Computed values

1. arsenic dopant replacing silicon at site 4 of atomic plane 4 (coordinated by 4 Si) at the interface between silicon and amorphous Ti0.50Si0.50, sample 26: r2SCAN excess volume introduced by the dopant 4.25 Å^3, post-dopant-removal residual energy 0.0011 eV, residual volume change after dopant removal (absolute value) 0.27 Å^3
2. P for Si in the film (site 1, with 3 Ti and 2 Si as neighbours) at a contact of amorphous Ti0.50Si0.50 on Si, sample 7: r2SCAN excess volume introduced by the dopant 0.224 Å^3, post-dopant-removal residual energy 0.00035 eV, residual volume change after dopant removal (absolute value) 0.058 Å^3